DFT results

Compound & Symmetry & Method & Remark & Electron effective mass [mₑ] \\
\hline
BaPbHf2O6 & Cm, No. 8 & vdW-DF3-opt1 & - & 0.55 \\
Na2SnTeO6 & R-3 & TASK & - & 0.48 \\
Li2LaRhO4 & P2/m, No. 10 & WC & doubtful & 1.57 \\
NaSnI3 & Cmc21 & MGGAC & - & 0.59 \\
Ca2Sb2O7 (calcium pyroantimonate) & C2/m, No. 12 & r²SCAN+D3(BJ) & - & 0.49 \\
ZnAlAsSe & R3m, No. 160 & PBEsol+D3(BJ) & - & 0.12 \\
CdCN2 & I-4m2 & LDA & - & 0.73 \\
MgCd2Zn3Se6 & Cm, No. 8 & PBEsol & - & 0.09 \\
Al2NP & P-4m2, No. 115 & r²SCAN+D3(BJ) & - & 0.34 \\
HfZr2S5Se & P3m1, No. 156 & rVV10 & - & 0.67 \\
InPO2S2 & P1, No. 1 & WC & - & 0.56 \\
ordered VSeBr0.25Cl0.75 & Cm, No. 8 & rVV10 & doubtful & 2.08 \\
Pb2Sn2HgS5 & Cm, No. 8 & r²SCAN+rVV10 & - & 0.29 \\
RbAg3Se2 & P-3m1 & r2SCAN & - & 0.38 \\
ordered LuScS2Br0.5Cl1.5 & Fmm2, No. 42 & r²SCAN+D3(BJ) & - & 1.61 \\
ordered Zn0.4Cd0.6S0.2Se0.8 & Imm2, No. 44 & GLLB-SC & - & 0.11 \\
BaZnOSe & P6_3mc, No. 186 & r²SCAN+D3(BJ) & - & 0.22 \\
Ba2ZnO3 & Pnma, No. 62 & LDA & - & 0.31 \\
K2LuTlI6 & R3, No. 146 & r²SCAN+D3(BJ)-ATM & - & 0.71 \\
Mg2PdO4 & Cmmm, No. 65 & WC & doubtful & 0.76 \\
MgZn2SSe2 & Immm, No. 71 & HSE06 & doubtful & 0.24 \\
Ca4BiTe2Cl & I4/mmm, No. 139 & AK13 & - & 0.52 \\
Cs2Rb2BeP2 & R-3m, No. 166 & r2SCAN & - & 0.33 \\
La2AlSbTe6 & Cm, No. 8 & HSE06+D3(BJ) & doubtful & 0.40 \\
Ca2CdBr6 & C2/m, No. 12 & r²SCAN+D3(BJ) & - & 0.43 \\
SnHfSSe3 & P3m1, No. 156 & BEEF-vdW & - & 0.48 \\
CsLiZnO2 & P3m1 & r2SCAN & - & 0.34 \\
ordered Cs0.5Na0.5InO & Cm, No. 8 & r2SCAN & - & 0.47 \\
CsSc2F7 & Cmmm, No. 65 & TASK & doubtful & 3.00 \\
CsKSe & P4_2/mmc, No. 131 & r2SCAN & - & 0.35 \\
Cs2Ag2ThS4 & C2/m, No. 12 & r2SCAN & - & 0.68 \\
LaY3Pd4O10 & Pm, No. 6 & PBEsol & - & 1.32 \\